Simulation summary

Eu₂FeH₆ (space group Fm3̄m, #225) / r²SCAN / largest atom-resolved magnetic moment 6.72 μ_B / magnetisation μ_0M 1.70 T / energy advantage of parallel spin alignment over the best alternative arrangement 17 meV per magnetic atom
WRuB₄ (space group P6̄m2, #187) / Meep, on r2SCAN / extinction ratio of the wire grid at 248 nm 37.3 dB / TM transmittance of the wire-grid polarizer at 248 nm 43 %
CaLa₂Bi₂HfO₄ (space group Amm2, #38) / r²SCAN / enthalpy of formation -2.71 eV atom⁻¹
Bi₁₂GeO₂₀ (space group I4̄, #82) / HSE / calculated band gap 3.55 eV; vs experiment: Bi12GeO20 (I23): band gap 3.2 eV (single crystal)
ZnAl (space group P63/mmc) / r²SCAN / avg. imaginary dielectric constant from band-to-band transitions (800–2500 nm) 142.0 / mean absorption cross section per unit volume of a small sphere in water at wavelengths from 700 to 1350 nm 0.9 μm² per μm³ / mean absorption cross section per unit volume of a small sphere in water at wavelengths from 400 to 700 nm 3.3 μm² per μm³
NaLaZn₂O₄ (space group P2₁/c, #14) / r²SCAN / shear modulus of elasticity 44 GPa / Young's modulus E 113 GPa
NbReTe (space group F4̄3m, #216) / r²SCAN / net magnetic moment μ 0.00 Bohr magnetons per atom
Cs2CuCdInS4 (space group Cc) / HSE / calculated band gap 2.52 eV
AgMgGaSe₃ (space group Cm, #8) / r2SCAN+rVV10 / net magnetic moment μ 0.00 Bohr magnetons per atom
BaInGaS4 (space group I-4) / HSE / average volume per atom 27.5 Å³ per atom
YIn2Ga3O9 (space group P63cm) / r²SCAN / average volume per atom 11.7 Å³ per atom
VFeCo₄Ga₂ (space group I4₁/amd, #141) / GGA-PBEsol / phonon contribution to the resistivity at T = 300 K along the best-conducting axis 32.31 μΩ·cm